SnMoS4 [P-6m2] | vdW-DF-C09 | volume: 19 Å³ per atom
NbMoS3Se, isolated sheet | DFT (PBE) | density of states within about 0.2 eV of the Fermi level: 0.468 states/eV per atom
TiMo [Imma] | DFT (PBE) | density: 7.425 g/cm³ | mean distance to the nearest neighbour: 2.681 Å | lattice constant a: 3.174 Å | lattice constant b: 4.474 Å | lattice constant c: 9.061 Å | mean distance from the Ti site to its 8 nearest neighbours: 2.794 Å
In2GaAs2Sb [P3m1], [1-100]–[0001] shear strain: +3.6% | r2SCAN meta-GGA | density of states within about 0.2 eV of the Fermi level: 0.042 states/eV per atom
Pd3Co3GeSi2 [P-6], no spin | DFT (PBEsol) (remark: doubtful: it includes the strain energy of another functional's geometry) | energy relative to the ferromagnetic start: 11.13 meV per Co atom
Al4Sb3Bi [Cm] | DFT (PBEsol) | mean distance from the Al site to its 4 nearest neighbours: 2.689 Å
LaCo2GeSi [I4mm] | MACE-MPA-0 (machine-learned potential) | lowest optical phonon at the zone centre (negative if imaginary): 112.9 cm⁻¹
Be2Zn2S3Se [P3m1] | HSE06@PBE | computed band gap: 3.1 eV
orthorhombic lanthanum tantalate, [100]–[010] shear strain: +1.5% | r2SCAN meta-GGA | mean electron mass: 1.52 electron masses
W3MoSe6Te2 [P3m1], biaxial ε_∥ = +0.75%, (0001) plane | MACE-MPA-0+D3(BJ) (machine-learned potential) | volume: 22 Å³ per atom
Mg2PBr, isolated sheet | RPBE (remark: without LO-TO splitting) | top optical phonon: 412 cm⁻¹
Hg2Zn2S3Se [P3m1] | DFT (PBEsol) | volume: 23 Å³ per atom